First-principles data

We ran SevenNet-0 (machine-learned potential) on ScInSi2O7 [Imma] (remark: doubtful: the cell and its end members may not have kept one structure) and found that its energy relative to the composition-weighted average of In2Si2O7 and Sc2Si2O7 in their Fd-3m forms is 6.837 meV/atom.